According to r²SCAN, orthorhombic La2NiSi3 [Fmmm, #69] has a bulk modulus of 95 GPa.